Simulation summary

Calculations on Pt3Zr2Se10 (C2/m) with SG4 (remark: doubtful: it includes the strain energy of another functional's geometry) yield a formation energy per atom of -0.74 eV per atom.
Calculations on Sn3La5Cl (P6_3/mcm) with hybrid DFT (HSE06) (remark: doubtful: the average over energy may be far from the value at the Fermi level itself, and can even change the other way) yield a near-Fermi-level density of states (DOS, window half-width ≈ 0.4 eV) of 0.625 states/eV per atom.
Calculations on Al6Zr5Hf (Imm2) (near pair) with r2SCAN+SOC yield a near-Fermi-level density of states (DOS, window half-width ≈ 0.4 eV) of 0.687 states/eV per atom.
With DFT (r2SCAN), we obtain for the (010) surface of NiLa3Si3 (Imm2) (10.8-Å-thick slab) an E_surf of 1.40 J/m2.